HSE06 hybrid DFT gives O_ad on free-standing ML 2H-WS2 at 2% tensile biaxial strain a most stable charge with Fermi level in mid gap of 0.00 e and an only stable charge of 0.00 e. r2SCAN+rVV10 gives free-standing 2H-MoS2 monolayer with an adsorbed Mo atom a most stable charge with Fermi level in mid gap of 1 e.